Computed values

Formula, Symmetry, System, Theory, Remark, Result, experiment
ScSeS, No. 2, "(110) surface plane, 11.5 Å thin film", PBEsol, -, IP 5.83 eV, -
LaRhAsO, No. 129, "Pb incorporated on the As sublattice (Pb_{As}), on 1 of 8 sublattice sites", mBEEF, doubtful: it includes the strain energy of another functional's geometry, substitution energy E_sub 1.18 eV, -
Heusler CeCu2In, -, "(110) surface plane, 4.7 Å thin film", PBEsol, -, surface energy σ 1.29 J/m², -
MnRhP, No. 62, "(010) surface plane, 3.6 Å thin film", r2SCAN, -, net magnetic moment μ 1.35 μ_B/atom, -
Tl2LiAgIBrCl2, No. 25, -, BEEF-vdW, -, formation enthalpy -1.08 eV/atom, -
Al2NP, No. 31, -, LDA, -, calculated E_gap (HOMO-LUMO) 0.187 eV; calculated largest gap near EF 0.211 eV, -
Rb4GaI5, No. 79, -, PBEsol, -, formation enthalpy -1.40 eV/atom, -
Ag2CuSnS4, No. 82, "neutral native Sn interstitial (Sn_{i}), simulation box of 32 atoms", PBEsol, -, density of states N(E) averaged over approximately EF ± 0.4 eV 0.327 states/eV per atom, -
nickel tantalate, No. 136, "vanadium incorporated on the Ni sublattice, on 1 of 4 sublattice sites", HSE06, doubtful: it includes the strain energy of another functional's geometry, substitution energy E_sub -2.27 eV, -
TeSe2, C2/m, "sheet, 1 layer", GW (G0W0 from r²SCAN), -, calculated Eg 2.63 eV, -
LaCoC, No. 14, "(010) surface plane, 12.5 Å thin film", HSE12s+SOC, -, density of states N(E) averaged over approximately EF ± 0.2 eV 0.203 states/eV per atom, -
aluminum arsenide, -, "(110) surface plane, 8.0 Å thin film", HSE06@PBE, -, calculated direct band gap 2.375 eV, "bulk AlAs (zinc blende, F-43m): smallest direct gap = 3.03 eV (300 K)"